Computed values

With HSE, we obtain for a substitutional Mg impurity at the Mo site (MgMo) in alpha-molybdenum ditelluride (remark: this charge state isn't settled) a distance from the Mg atom to its nearest neighbour, Te (charge -3) of 2.80 Å and a displacement of the Mg atom from the lattice site (charge -3) of 0.09 Å.